Q: What does r2SCAN+rVV10 give for tBuOH adsorbed on Ru(0001), with a full layer of H in fcc hollows (associative (non-dissociative) adsorption at 0.99 nm⁻²)?
A: The shortest adsorbate-surface O(ads)···Ru(surf) contact (non-bonded) is 3.11 Å.